First-principles data

Compound	Symmetry	Case	Functional	Remark	Result
rutile GeO2 (P42/mnm) with Ti at 4.17% of the Ge positions and a dopant density of 1.5 × 10²¹ /cm³	-	periodic charge-neutral doping, pristine r2SCAN lattice constants, SOC not included	r²SCAN	not checked against measurements	mean energy of the third-lowest Ti d level in the conduction band (above the valence band edge) 5.67 eV; bottom of the third-lowest Ti d level in the conduction band (above the valence band edge) 5.19 eV; top of the third-lowest Ti d level in the conduction band (above the valence band edge) 6.29 eV; filling of the third-lowest Ti d level in the conduction band 0.0 %; share on Ti of the third-lowest Ti d level in the conduction band 35 %
reaction Ru(Me-amd)2(CO)2* → Ru(CH3NC(CH3)NCH2)(Me-amd)(CO)2* + H* on Ru(0001) precovered with 23.9 B per nm²	-	1.59 nm² cell, Me-amd: N,N'-dimethylacetamidinate	harmonic transition-state theory on optB88-vdW//rev-vdW-DF2	the same calculation in rev-vdW-DF2 missed its lab check on clean surfaces' barriers; the surface itself rearranges; the saddle has no imaginary mode on a rigid slab; the search may have missed a lower arrangement of the layer; may be too fast, as any rise to the separated fragments isn't counted	log10 of the forward rate coefficient in s⁻¹ at 200 °C 3.4; log10 of the forward rate coefficient in s⁻¹ at 300 °C 4.9; log10 of the forward rate coefficient in s⁻¹ at 400 °C 5.9
S at the coincidence interface of Ru(0001) with O-terminated α-quartz SiO2(0001)	-	substituting on the most open Ru site, one solute atom per 0.82 nm², matched at 13:4 surface cells, rotated by 13.9°, SiO2 strained by -0.9% and -0.9%	r²SCAN	not checked against measurements; an idealized interface, with no sites tried inside the SiO2	segregation energy relative to a substitutional site in bulk Ru (negative = favorable segregation) -2.63 eV
γ-InSe	R3m	interstitial C	r2SCAN+rVV10	-	minimum C–Se interatomic distance in charge state -1 1.87 Å
gaseous SnMe2(vinyl)	-	name: dimethyl(vinyl)tin	binary-encounter-Bethe (BEB) theory on Hartree-Fock orbitals with an ωB97M-V threshold	this method missed its lab check	peak total electron-impact ionisation cross-section 15.2 Å²
tetragonal (P4mm) PbZr0.5Ti0.5O3(001) sandwiched between short-circuited Ir(001) electrodes	-	16 cation planes thick, ending in (Zr,Ti)O2 below and PbO above, ordered alloy, fcc Ir strained to fit the film, abrupt single-domain model	TASK on r2SCAN+rVV10 geometries	not checked against measurements; a band edge is near the Fermi level in r2SCAN+rVV10, so carriers may spill into the film; such voltages were far off in lab checks, mostly with the wrong sign	built-in bias V_bi (TE minus BE electron barrier, D = 0) 0.83 V
ClF3/hydroxylated bixbyite In2O3(111), bridging OH density 3.4 nm⁻²	-	associative (non-dissociative) adsorption at 0.56 nm⁻²	r2SCAN+rVV10	partly dissociated, with a bond stretched by over 18%; at best metastable, as a reacted form is lower in r2SCAN+rVV10	min. d(F–In), adsorbate F to surface In 2.12 Å; min. d(Cl–O), adsorbate Cl to surface O 1.87 Å; smallest H-acceptor separation among surface-donated O-H···F hydrogen bonds 1.94 Å; largest Cl-F bond length change, adsorbed minus free molecule 0.447 Å
aminated monoclinic HfO2(001), with 3.8 bridging NH2 and 3.8 bridging OH per nm²	-	C atom (in C4F5; bonded to 2 F and C; C-F 1.32 Å, C-C 1.33 Å) of reacted hexafluorobutadiene (split into C4F5 (on O) and F (on Hf)), coverage 0.95 per nm²	HSE06 ΔSCF on r2SCAN+rVV10 geometries	not checked against measurements; the surface is metastable, as it has a lower form; other products may be lower; less sure, as electrons probably drifted into a level that the hole pulls down	C 1s XPS chemical shift referenced to the C atom bonded to C and 2 F in the free C4F6 molecule -2.09 eV
amorphous oxide with a metal composition of In:Ga:Zn = 4:1:1	-	Ga atom (bonded to 4 O at 1.79 to 1.93 Å), quenched sample no. 5, free of defects	r²SCAN	such values missed their lab check; a learned potential made the glass	C_Q (e²qQ/h) of ⁷¹Ga 25.6 MHz; EFG asymmetry parameter η 0.76
HfZrO4 (hafnium zirconium oxide)	Pc, #7	defect pair of an aluminum-for-zirconium substitution and a gallium-for-hafnium substitution, polar orthorhombic phase, Hf and Zr in alternate (001) planes, charge -1, spin 1/2, about C1 symmetry, nucleus: Zr with 7 O at 2.01 to 2.42 Å, 2.42 Å from the atom with the most spin	r2SCAN on HSE06 geometries	this charge is never the stable one; the isotropic part is numerically unsure by about 3 MHz; the isotropic part lacks core polarization; in a test radical the isotropic part was over 25% off the all-electron value	isotropic ⁹¹Zr HFCC 7.10 MHz
Si(OH)3–OSi(OH)3 + H2O (aqueous Si–O cleavage, SiO2 cluster model)	-	microsolvated by 6 additional waters, in pure water, associative channel	LC-ωPBE-D3(BJ)/SMD//B3LYP-D4	this method missed its lab check; in ωB97M-V/SMD it lies below a neighboring minimum, so is no barrier from that side	free energy of the Si–O bond-forming transition state TS1 relative to the isolated reactants at 25 °C 41.0 kJ mol⁻¹; TS2 free energy referenced to the free reactants (H-transfer step, T = 25 °C) 58.3 kJ mol⁻¹; ΔG‡ for H transfer via TS3 measured from the separated reactants at 25 °C 61.0 kJ mol⁻¹; free energy of the Si–O bond-breaking transition state TS4 relative to the isolated reactants at 25 °C 62.8 kJ mol⁻¹
H transfer to the surface, SiHOC(CH3)(CHC(CH3)(O))* → SiOC(CH3)(CHC(CH3)(O))* + H*, on Ir(100)	-	-	RPBE//rev-vdW-DF2	not checked against measurements	reaction energy for separately adsorbed reactants and products -0.62 eV